First-principles data

- B1 K1 Se3 (Cc, #9): r2SCAN+rVV10 mean K Bader volume 22.2 Å^3, mean B Bader volume 6.5 Å^3, mean Se Bader volume 32.0 Å^3
- Y2AuC (P63/mmc): r2SCAN ΔEf -0.63 eV per atom
- B10 Co1 La2 (Pbam, #55): r2SCAN L* value 68, CIE a* -1, CIELAB b* 1, C* value in CIELAB color space 1
- FeB (iron monoboride) (Cmcm, #63): r2SCAN electric field gradient Vzz at Fe -2.26 ×10²¹ V/m², EFG asymmetry (Fe) 0.12, electric field gradient Vzz at B -0.27 ×10²¹ V/m², EFG asymmetry (B) 0.98, absolute value of the nuclear quadrupole coupling constant of boron 0.267 MHz, max. NQR freq. (B) 0.153 MHz
- Sc2 Te6 Tl2 U1 (C2/m, #12): r2SCAN+rVV10 shifted to the HSE06 gap computed absorption onset relative to the band gap 0.18 eV, energy at which direct absorption first reaches 10 per micrometre 2.03 eV, α_dir(589 nm) 10 per μm, ideal PCE at 0.5 μm absorber thickness (direct transitions only) 27.8 %
- La6 S2 Sb1 Te3 (C2/m, #12): r2SCAN+rVV10 R at λ = 450 nm 24 %, R at λ = 550 nm 22 %, R at λ = 633 nm 14 %, R at λ = 650 nm 13 %
- Pt3 Sb5 Sn1 (P2/m, #10): r2SCAN number of electrons in occupied 5d states per Pt atom 9.0, mean energy of the filled platinum 5d states measured from the Fermi level -4.08 eV, number of electrons in occupied 5s states per Sn atom 1.6, mean energy of the filled tin 5s states measured from the Fermi level -7.20 eV, number of electrons in occupied 5p states per Sn atom 2.5, mean energy of the filled tin 5p states measured from the Fermi level -3.12 eV
- Cu11 Sb3 (Amm2, #38): r2SCAN Fermi-level DOS including spin-orbit effects 0.21 per eV per atom